At the DFT-r2SCAN level, Ta2Cr2C3 (R-3m) shows a magnetization M of 0.0 μ_B/atom.

According to r²SCAN+rVV10, La4CuP4O (C2/m) has a magnetization M of 0.0 μ_B/atom.

At the DFT-r2SCAN level, Ba2LaGaS5 (Pbcm) shows a magnetization M of 0.0 μ_B/atom.

At the DFT-r2SCAN level, Hf4Zr3N (P6322) shows a magnetization M of 0.0 μ_B/atom.

At the DFT-HSE06 level, Cu2CrO5 (C2/c) shows a magnetization M of 0.0 μ_B/atom.

At the r²SCAN+rVV10 level, W3RhP2 (P21/m) shows a magnetization M of 0.0 μ_B/atom.

At the r²SCAN+rVV10 level, Sn3O5 (P2/m) shows a magnetization M of 0.0 μ_B/atom.

According to DFT-r2SCAN, Zr2Ge (Fddd) has a magnetization M of 0.0 μ_B/atom.

According to DFT-r2SCAN, In4Si (Cmcm) has a magnetization M of 0.0 μ_B/atom.

At the r²SCAN+U+rVV10 level, MnGeTeO6 (P321) (remark: the magnetic order is undecided) shows a magnetization M of 0.2 μ_B/atom.

At the DFT-PBEsol level, Ti2Mn4SnGe (P4/mmm) shows a magnetization M of 0.5 μ_B/atom.

According to DFT-r2SCAN, MgGa2GeO6 (R3) has a magnetization M of 0.0 μ_B/atom.